First-principles data

crystal & system & method & remark & stable charge across the gap of GaN [e] \\
\hline
O on N's site near the interface of Al2SiO5 on GaN(0001) & 4.1 Å into the GaN from interface 1, the Ga face, (0001), of GaN against Al2SiO5 & TASK & one site in one model; shallow levels aren't counted & 1 \\